We ran PBEsol ΔSCF on r2SCAN+rVV10 geometries on a C atom (in C13H17Hf; bonded to H, 2 C and Hf; one of 8 alike) of the adsorbed product of the step O-H* + Hf(MeCp)2Me(OMe) → O-Hf(MeCp)2Me* + MeOH on SiO2(101) (α-cristobalite, single SiOH: 4.9 nm⁻²) (θ = 0.61 nm⁻²) (remark: not checked against measurements; the product may have lower forms) and found that its core-level C 1s binding-energy shift (relative to C bonded to H, 2 C and Hf in gaseous Hf(MeCp)2Me(OMe), a mean over 4 such atoms) is 0.21 eV. We ran HSE06 ΔSCF on r2SCAN+rVV10 geometries on a C atom (bonded to 3 F and C; C-F 1.33 to 1.36 Å, C-C 1.53 Å) of intact adsorbed hexafluoroacetylacetone (enol) on GaAs(110) (clean surface) (θ = 0.74 nm⁻²) (remark: not checked against measurements; less sure, as electrons probably drifted into a level that the hole pulls down) and found that its C 1s core-level shift with respect to the C atom of gaseous hexafluoroacetylacetone that is bonded to 3 F and C and lies 1.34, 1.34, 1.34 and 1.52 Å from its heavy neighbours is -2.35 eV. When Ge on Si's site next to N on C's site in 4H-SiC [P63mc] (4H polytype, charge +1, on the Si site with 4 C at 1.89 to 1.90 Å and the C site with 4 Si at 1.88 to 1.90 Å, atom: C with 3 Si at 1.88 to 1.90 Å and 1 Ge at 1.93 Å, 1.9 Å from the defect) is calculated with PBEsol ΔSCF on r2SCAN geometries (remark: such values missed their lab check), the C 1s binding energy shift with respect to the corresponding site in the pristine bulk is 0.58 eV and the C 1s XPS chemical shift vs. the mean of all carbon sites in the defect-free crystal is 0.60 eV. We ran r2SCAN ΔSCF on r2SCAN+rVV10 geometries on a C atom (bonded to 3 H and Ga; C-Ga 2.00 Å; one of 2 alike) of intact adsorbed GaMe3 on hydroxylated monoclinic ZrO2(-111), with 4.5 bridging OH per nm² (coverage 0.75 per nm²) (remark: not checked against measurements; a bond of the surface opens) and found that its ΔEB(C 1s) relative to gas-phase TMGa (C bound to 3 H and Ga) is -1.74 eV, its carbon 1s initial-state core-level shift relative to C bonded to 3 H and Ga in gaseous GaMe3 is -0.38 eV and its relaxation part of the C 1s core-level binding-energy shift relative to C with 3 H and Ga neighbors in isolated gas-phase GaMe3 is -1.36 eV. We ran r2SCAN ΔSCF on r2SCAN+rVV10 geometries on a C atom (in C4H13N2OTi; bonded to 3 H and N; C-N 1.47 Å; one of 2 alike) of the adsorbed product of the step O-Ti(NMe2)3* + H2O → O-Ti(NMe2)2(OH)* + HNMe2 (earlier: Ti(NMe2)4 binds at O-H and loses NMe2 as HNMe2) on amorphous Ta2O5 surface with OH at an areal density of 4.7 nm⁻² (θ = 0.79 nm⁻²) (remark: not checked against measurements; one small patch, and a learned potential made the glass; the surface is metastable, as it has a lower form; the product may have lower forms) and found that its core-level C 1s binding-energy shift relative to C bonded to 3 H and N in gaseous Ti(NMe2)4, a mean over 8 such atoms is -1.25 eV, its initial-state part of the C 1s shift (relative to C bonded to 3 H and N in gaseous Ti(NMe2)4, a mean over 8 such atoms) is -0.05 eV and its final-state (screening) part of the C 1s shift (relative to C bonded to 3 H and N in gaseous Ti(NMe2)4, a mean over 8 such atoms) is -1.20 eV. When a C atom (bonded to 3 H and C; one of 4 alike) of intact adsorbed SiH2(NEt2)2 on amorphous InGaZnO4 with 6.9 OH per nm² (coverage 0.43 per nm²) is calculated with HSE06 ΔSCF on r2SCAN+rVV10 geometries (remark: not checked against measurements; one small patch, and a learned potential made the glass; the surface is metastable, as it has a lower form; at best metastable, as a reacted form is lower; a bond of the surface opens), the core-level C 1s binding-energy shift relative to C bonded to 3 H and C in gaseous SiH2(NEt2)2 is -0.73 eV. When a C atom (in C6H16N2Ti; bonded to 3 H and N; 2.3 Å above the adsorbate-free surface's top heavy atom) of the adsorbed product of the step O-H* + O-Ti(NEtMe)3* → (O)2Ti(NEtMe)2* + HNEtMe (earlier: Ti(NEtMe)4 binds at O-H and loses NEtMe as HNEtMe) on hydroxylated anatase TiO2(001), with 4.7 terminal OH per nm² (coverage 0.78 per nm²) is calculated with PBEsol ΔSCF on r2SCAN+rVV10 geometries (remark: not checked against measurements; the real surface's full reconstruction is left out; the product may have lower forms), the core-level C 1s binding-energy shift (relative to C bonded to 3 H and N in gaseous Ti(NEtMe)4, a mean over 4 such atoms) is 0.29 eV. When a C atom (bonded to 3 H and N; C-N 1.44 Å; one of 4 alike) of intact adsorbed Sn(NMe2)4 on clean W(110) (θ = 0.88 nm⁻²) is calculated with RPBE ΔSCF on r2SCAN+rVV10 geometries (remark: not checked against measurements; at best metastable, as a reacted form is lower), the C 1s BE shift vs. C bonded to 3 H and N in Sn(NMe2)4(g) (WF of adsorbate-free surface added) is -1.15 eV. When a C atom (in C2H5Ga; bonded to 3 H and C) of reacted GaEt3 (split into C2H5Ga (on Ta), C2H5 (on Ta), C2H4 (on Ta) and H (on Ta)) on clean Ta(110) (θ = 0.81 nm⁻²) is calculated with RPBE ΔSCF on r2SCAN+rVV10 geometries (remark: not checked against measurements; other products may be lower; the hole is probably overscreened in this small cell; a charge-transfer final state, so the main line may lie higher), the C 1s CLS (reference: C bonded to 3 H and C in gas-phase Et3Ga, work function φ of the adsorbate-free surface added) is -0.67 eV. We ran HSE06 ΔSCF on r2SCAN+rVV10 geometries on a C atom (in C4H10O2Sb; bonded to 2 H, O and C; one of 2 alike) of the adsorbed product of the step N-H* + Sb(OEt)3 → N-Sb(OEt)2* + EtOH on β-Si3N4(0001) (6.0 NH2/nm², 6.0 NH/nm²) (θ = 0.67 nm⁻²) (remark: not checked against measurements; the product may have lower forms; less sure, as electrons probably drifted into a level that the hole pulls down) and found that its core-level C 1s binding-energy shift (relative to C bonded to 2 H, O and C in gaseous Sb(OEt)3) is -1.71 eV. When a C atom (in C6H16HfN2; bonded to 3 H and C; one of 2 alike) of the adsorbed product of the step O-H* + O-Hf(NEtMe)3* → (O)2Hf(NEtMe)2* + HNEtMe (earlier: Hf(NEtMe)4 binds at O-H and loses NEtMe as HNEtMe) on amorphous HfO2 with 6.7 OH per nm² (coverage 0.84 per nm²) is calculated with r2SCAN ΔSCF on r2SCAN+rVV10 geometries (remark: not checked against measurements; one small patch, and a learned potential made the glass; the product may have lower forms), the C 1s binding energy shift relative to C bonded to 3 H and one C in gas-phase Hf(NEtMe)4 is -0.84 eV, the initial-state component of the C 1s core-level binding energy shift, referenced to C bonded to 3 H and C in isolated gas-phase Hf(NEtMe)4 is -0.13 eV and the final-state relaxation contribution to the C 1s BE shift with respect to the C atom bonded to 3 H and C in the gas-phase tetrakis(ethylmethylamido)hafnium molecule is -0.71 eV. We ran PBEsol ΔSCF on r2SCAN+rVV10 geometries on a C atom (bonded to 2 H and 2 C; one of 2 alike) of intact adsorbed BuSH on clean Cu(111) (θ = 1.14 nm⁻²) (remark: not checked against measurements; the hole is probably overscreened in this small cell) and found that its core-level C 1s binding-energy shift (relative to C bonded to 2 H and 2 C in gaseous BuSH, the lower in binding energy of 2 such, after adding the adsorbate-free surface's work function) is -0.90 eV.